Sr2CdTcO6 in P-1 / r²SCAN / technetium electric field gradient (V<sub>zz</sub>): 10.3 ×10²¹ V/m² / η<sub>Q</sub>(Tc): 0.54 / modulus of the technetium nuclear quadrupole coupling e²Qq/h: 32.0 MHz / maximum technetium nuclear quadrupole resonance (NQR) frequency: 5.21 MHz
Cu<sub>3</sub>MoO<sub>3</sub>F<sub>3</sub> in R3 / r²SCAN / molybdenum electric field gradient (V<sub>zz</sub>): 5.07 ×10²¹ V/m² / η<sub>Q</sub>(Mo): 0.00 / modulus of the molybdenum nuclear quadrupole coupling e²Qq/h: 2.70 MHz / maximum molybdenum nuclear quadrupole resonance (NQR) frequency: 0.810 MHz / oxygen electric field gradient (V<sub>zz</sub>): -1.96 ×10²¹ V/m² / η<sub>Q</sub>(O): 0.65
Ca<sub>2</sub>NI in P6<sub>3</sub>/mmc / r²SCAN / calcium electric field gradient (V<sub>zz</sub>): 2.14 ×10²¹ V/m² / η<sub>Q</sub>(Ca): 0.00 / modulus of the calcium nuclear quadrupole coupling e²Qq/h: 2.11 MHz / maximum calcium nuclear quadrupole resonance (NQR) frequency: 0.453 MHz / nitrogen electric field gradient (V<sub>zz</sub>): 0.81 ×10²¹ V/m² / η<sub>Q</sub>(N): 0.00
MgAg<sub>2</sub>Zn<sub>10</sub> in Fmmm / r²SCAN / magnesium electric field gradient (V<sub>zz</sub>): -0.45 ×10²¹ V/m² / η<sub>Q</sub>(Mg): 0.71 / modulus of the magnesium nuclear quadrupole coupling e²Qq/h: 2.18 MHz / maximum magnesium nuclear quadrupole resonance (NQR) frequency: 0.605 MHz / silver electric field gradient (V<sub>zz</sub>): -6.11 ×10²¹ V/m² / η<sub>Q</sub>(Ag): 0.56